Simulation summary

With RPBE ΔSCF on r2SCAN+rVV10 geometries, we obtain for a surface Mo atom (bonded to 10 Mo, and to O of the adsorbate; level with the adsorbate-free surface's top heavy atom) beside intact adsorbed 2,2,6,6-tetramethyl-3,5-heptanedione (enol) on clean Mo(110) (coverage 0.65 per nm²) (remark: its lab check passed, but had no case like this) a core-level Mo 3d5/2 binding energy (from the Fermi level, calibrated to one measured line) of 227.77 eV and a core-level Mo 3d5/2 binding-energy shift (relative to the substrate's own line) of -0.13 eV.